1. RuNi$_3$Si$_2$ [P-3m1, no. 164]: PET-OMat-S (machine-learned potential) shear modulus (Hill average) 66.58 GPa, Young's modulus (Hill average) 181.6 GPa, elastic constant C11 370.0 GPa, elastic constant C12 203.4 GPa, elastic constant C13 130.5 GPa, elastic constant C33 339.5 GPa
2. K$_2$SbNbO$_6$ [Fm-3m, no. 225]: PBEsol shear modulus (Hill average) 120.0 GPa, Young's modulus (Hill average) 294.3 GPa, elastic constant C11 395.5 GPa, elastic constant C12 70.92 GPa, elastic constant C44 97.90 GPa, Poisson's ratio (Hill average) 0.226
3. Al$_2$NP [P-4m2, no. 115]: PBE shear modulus (Hill average) 63.21 GPa, Young's modulus (Hill average) 161.0 GPa, elastic constant C11 201.8 GPa, elastic constant C12 65.41 GPa, elastic constant C13 93.92 GPa, elastic constant C33 158.9 GPa
4. cubic germanium monoselenide: PBE+SOC shear modulus (Hill average) 43.50 GPa, Young's modulus (Hill average) 104.6 GPa, elastic constant C11 158.8 GPa, elastic constant C12 8.60 GPa, elastic constant C44 29.67 GPa, Poisson's ratio (Hill average) 0.203
5. cubic calcium titanium oxide [Pm-3m, no. 221]: rigid-ion Morse (force field) shear modulus (Hill average) 105.1 GPa, Young's modulus (Hill average) 263.4 GPa, elastic constant C11 290.4 GPa, elastic constant C12 121.8 GPa, elastic constant C44 121.7 GPa [observed: CaTiO3 (perovskite, Pnma): shear modulus 104 GPa]
6. ordered Si$_{0.1}$Ge$_{0.9}$ [R3m, no. 160]: SevenNet-0 (machine-learned potential) shear modulus (Hill average) 15.89 GPa, Young's modulus (Hill average) 43.05 GPa, elastic constant C11 71.32 GPa, elastic constant C12 38.95 GPa, elastic constant C13 38.44 GPa, elastic constant C33 68.96 GPa
7. LaYO3 [P3m1]: PBEsol shear modulus (Hill average) 40.01 GPa, Young's modulus (Hill average) 109.1 GPa, elastic constant C11 225.0 GPa, elastic constant C12 144.8 GPa, elastic constant C13 89.88 GPa
8. hexagonal InGaO$_3$ [P6$_3$/mmc, no. 194]: SevenNet-l3i5 (machine-learned potential) shear modulus (Hill average) 70.39 GPa, Young's modulus (Hill average) 185.0 GPa, Poisson's ratio (Hill average) 0.314, longitudinal speed of sound in a polycrystal 6.352 km/s, transverse speed of sound in a polycrystal 3.306 km/s, elastic Debye temperature 481.2 K